a shorted capacitor of wurtzite Al0.67Sc0.33N (0001) between Mo(110) electrodes, 8 cation planes thick, ordered alloy with zigzag chains of the rarer cation, at -1% biaxial strain, bcc Mo strained to fit the film, abrupt single-domain model; PBEsol on r2SCAN+rVV10 geometries (remark: the same calculation in r2SCAN+rVV10 missed its lab check; the electrode is strained by up to 5.3%; includes any change in the interface's bonding); change in electron Schottky barrier height on polarization reversal (P away from minus toward the electrode): 0.09 eV
a shorted capacitor of polar (Pca21) Hf0.5Zr0.5O2 (111) between Pt(111) electrodes, 6 cation planes thick, ordered alloy, fcc Pt strained to fit the film, abrupt single-domain model, polarization counted from cubic fluorite, with 1 O added for each outermost cation at its top interface, at the top electrode; r2SCAN+rVV10 (remark: this method missed its lab check; an electrode reconstructed; includes any change in the interface's bonding); change in electron Schottky barrier height on polarization reversal (P away from minus toward the electrode): -0.30 eV; λ_eff: -0.041 Å
TaN/o-Hf0.5Zr0.5O2/TaN stack in short circuit ((001)-oriented Pca2_1 film, Ta-terminated (111) electrodes), 8 cation planes thick, ordered alloy, rock-salt TaN strained to fit the film, abrupt single-domain model, polarization counted from cubic fluorite, with 1/2 H added for each outermost cation at its top interface, at the bottom electrode; spin-polarized r2SCAN+rVV10 on geometries relaxed without spin (remark: the same calculation in r2SCAN+rVV10 missed its lab check; an electrode reconstructed; includes any change in the interface's bonding); change in electron Schottky barrier height on polarization reversal (P away from minus toward the electrode): -0.81 eV
shorted capacitor of polar (Pca21) Hf0.5Zr0.5O2 (001) on Ti-ended TiN(111) and under Al(111), 8 cation planes thick, ordered alloy, rock-salt TiN and fcc Al strained to fit the film, abrupt single-domain model, polarization counted from cubic fluorite, at the bottom electrode; r2SCAN+rVV10 (remark: this method missed its lab check; the top electrode is strained by up to 6.9%; an electrode reconstructed; includes any change in the interface's bonding); change in electron Schottky barrier height on polarization reversal (P away from minus toward the electrode): 0.67 eV; λ_eff: 0.055 Å
Pt(111)/w-Al0.67Sc0.33N(0001)/Pt(111) capacitor in short circuit, 8 cation planes thick, ordered alloy with zigzag chains of the rarer cation, fcc Pt strained to fit the film, abrupt single-domain model, with Ti in place of the metal of the electrode's first plane at its top interface, at the top electrode; RPBE on r2SCAN+rVV10 geometries (remark: the same calculation in r2SCAN+rVV10 missed its lab check; an electrode reconstructed; includes any change in the interface's bonding); change in electron Schottky barrier height on polarization reversal (P away from minus toward the electrode): -0.22 eV
Pd(110)/w-Al0.67Sc0.33N(0001)/Pd(110) capacitor in short circuit, 8 cation planes thick, ordered alloy with zigzag chains of the rarer cation, fcc Pd strained to fit the film, abrupt single-domain model; RPBE on r2SCAN+rVV10 geometries (remark: the same calculation in r2SCAN+rVV10 missed its lab check; the electrode is strained by up to 5.6%; an electrode reconstructed; includes any change in the interface's bonding); change in electron Schottky barrier height on polarization reversal (P away from minus toward the electrode): 0.72 eV
short-circuited TiN(111)/Al0.67Sc0.33N(0001)/TiN(111) capacitor with a wurtzite film and Ti-terminated electrodes, 8 cation planes thick, ordered alloy with zigzag chains of the rarer cation, rock-salt TiN strained to fit the film, single domain, with 1/3 F added for each outermost cation at its top interface, at the bottom electrode; PBEsol on r2SCAN+rVV10 geometries (remark: the same calculation in r2SCAN+rVV10 missed its lab check; the electrode is strained by up to 5.6%; an interface reacted; a band edge is near the Fermi level in r2SCAN+rVV10, so carriers may spill into the film; includes any change in the interface's bonding); change in electron Schottky barrier height on polarization reversal (P away from minus toward the electrode): -1.10 eV
Cu(111)/w-ZnO(0001)/Cu(111) capacitor in short circuit, 8 cation planes thick, fcc Cu strained to fit the film, abrupt single-domain model; PBEsol with a finer k-mesh on r2SCAN+rVV10 geometries (remark: the same calculation in r2SCAN+rVV10 missed its lab check; sensitive to the k-mesh; a band edge is near the Fermi level in r2SCAN+rVV10, so carriers may spill into the film; includes any change in the interface's bonding); change in electron Schottky barrier height on polarization reversal (P away from minus toward the electrode): -0.27 eV